{"formula": "hafnium oxide (010) (Pbca)/tungsten disilicide (001) (I4/mmm) junction", "xc": "r2SCAN+rVV10", "remark": "an idealized interface; this method failed its lab check", "relaxed-ion interfacial 1/C [m²/F]": 0.3, "additional equivalent oxide thickness (EOT) including ionic relaxation [Å]": 0.1}
{"formula": "interstitial copper atom at the interface of AlAs grown on (001)-oriented GaAs", "case": "1.56×10¹⁴ per cm²", "xc": "DFT (r2SCAN)", "segregation energy from bulk GaAs [eV]": -0.16, "segregation energy from bulk AlAs [eV]": 0.00, "partition energy E_part (in AlAs − in GaAs) [eV]": -0.17}
{"formula": "Ti9Se2(010) (Pbam)/Ba4Sb2O(001) (I4/mmm) junction", "xc": "r2SCAN+rVV10", "remark": "this method failed a lab check: work of separation", "W_sep [J m⁻²]": 0.94}
{"formula": "Y3Ge4(001) (Cmcm)/xenon(111) (Fm-3m) junction", "xc": "r2SCAN+rVV10", "remark": "this method failed a lab check: work of separation", "W_sep [J m⁻²]": 0.21}
{"formula": "W(110) on LiTaO3(11−20) (lithium niobate structure)", "xc": "r2SCAN+rVV10", "metal–substrate distance [Å]": 1.43}
{"formula": "crystalline W3HfN4/a-ZrO2 gate stack, with 4.5 O/nm² at the interface", "xc": "DFT (r2SCAN)", "remark": "a learned potential made the glass", "workfunction of the detached gate metal [eV]": 6.032}
{"formula": "silicon ditelluride (0001) (P-3m1)/lanthanum dihydride (110) (Fm-3m) junction", "xc": "r2SCAN+rVV10", "W_sep [J m⁻²]": 1.82, "minimum interfacial distance [Å]": 2.89, "contact potential difference Φ(SiTe2) − Φ(LaH2) [eV]": 3.22}
{"formula": "SrSn(010) (Cmcm)/gallium antimonide (111)A (F-43m) stack", "xc": "r2SCAN+rVV10 with HSE06 band edges", "remark": "this method failed a lab check: a barrier's change between two metals on one substrate", "electron injection barrier [eV]": 0.41, "hole injection barrier [eV]": 0.21}
{"formula": "scandium tantalate (11-1) (P2/c) on a Zn3Mo2O9(101) (P2_1/m) substrate", "xc": "r2SCAN+rVV10 with HSE06 band edges", "valence-band edge of ScTaO4 above that of Zn3Mo2O9 [eV]": -0.01, "conduction-band edge of ScTaO4 above that of Zn3Mo2O9 [eV]": 1.38}
{"formula": "a-Nb0.6Sc0.4O2.1 on a gallium nitride substrate", "xc": "dielectric-dependent PBE0", "remark": "a learned potential made the glass", "theoretical gate dielectric bandgap [eV]": 5.299}
{"formula": "LaCuO3(01-12) (R-3c)/tungsten trioxide (001) (P4/nmm) junction", "xc": "r2SCAN+rVV10", "remark": "this method failed a lab check: work of separation", "W_sep [J m⁻²]": 0.83}
{"formula": "dicobalt boride (101) (I4/mcm)/hafnium carbide (100) (Fm-3m) junction", "xc": "r2SCAN+rVV10", "W_sep [J m⁻²]": 3.66, "minimum interfacial distance [Å]": 1.90, "contact potential difference Φ(Co2B) − Φ(HfC) [eV]": 0.33}
{"formula": "beryllium sulfide (100) (F-43m)/osmium diantimonide (101) (Pnnm) junction", "xc": "r2SCAN+rVV10", "W_sep [J m⁻²]": 1.13, "minimum interfacial distance [Å]": 2.31, "potential step due to the interface dipole [eV]": 0.65}
{"formula": "aluminum nitride (10-10) (P6_3mc)/titanium nitride (100) (Fm-3m) junction", "xc": "r2SCAN+rVV10", "remark": "an idealized interface; this method failed its lab check", "inverse areal capacitance of the interface with ions held fixed [m²/F]": -0.5, "interface contribution to EOT (frozen ions) [Å]": -0.2}
{"formula": "TiRe(100) (Pm-3m)/niobium nitride (100) (Fm-3m) junction", "xc": "r2SCAN+rVV10", "W_sep [J m⁻²]": 6.90, "minimum interfacial distance [Å]": 2.10, "contact potential difference Φ(TiRe) − Φ(NbN) [eV]": 1.01}
{"formula": "molybdenum disulfide/gallium(II) sulfide heterobilayer", "xc": "HSE06 with r2SCAN's spin-orbit shift", "theoretical energy gap of GaS [eV]": 3.297, "theoretical energy gap of MoS2 [eV]": 2.074}